DFT-r2SCAN predicts that TaIrSi (010) [Pnma] (5.7 Å thick film) has a work function of 4.74 eV.

HSE03 predicts that the (100) surface of ZrO2 [P42/nmc] (9.1 Å film) has an ionization energy of 5.86 eV.